When the HfSiO4(101)/AlGaAs2(112) [zincblende (110)] heterointerface is calculated with r2SCAN+rVV10 with HSE06 band edges, the valence offset (film less substrate) is -2.83 eV and the conduction offset (film less substrate) is 2.71 eV.
When crystalline Zr3TiN4 deposited on amorphous ZrO2 is calculated with DFT-r2SCAN (remark: a learned potential made the glass), the work function of the parted electrode is 2.401 eV and the unrelaxed work of separation is 2.497 J/m².
We ran r2SCAN with HSE06 band edges on a Ti/CdTe(110) Schottky contact (remark: this method failed a lab check: a barrier's change between two contacts on one III–V crystal; this method failed a lab check: a barrier's change between two nitrides or other such compounds on Si or Ge) and found that its electron barrier is -0.15 eV and its hole barrier is 1.39 eV. As measured, Ti on CdTe has a Schottky barrier for holes of 1.15 eV.
We ran r2SCAN+rVV10 on P6222 NbSi2(0001) on P63/mmc MoTe2(0001) (remark: this method failed a lab check: work of separation) and found that its work of separation is 0.77 J/m².
When the BP(111)B/LiO(0001) heterointerface is calculated with r2SCAN+rVV10 with HSE06 band edges, the valence offset (film less substrate) is 0.44 eV and the conduction offset (film less substrate) is -1.97 eV.
We ran r2SCAN with HSE06 band edges on Os on GaN(000-1) (remark: this method failed its lab check) and found that its electron barrier is 1.21 eV and its hole barrier is 1.94 eV.
When bilayer HfNBr (group 59) is calculated with r2SCAN+rVV10 (remark: this method failed a lab check: normal stiffness), the normal stiffness is 37.3 GPa/nm.
We ran DFT-r2SCAN on a PtTe2/GaP(110) Schottky contact and found that its interface energy is 0.46 J/m².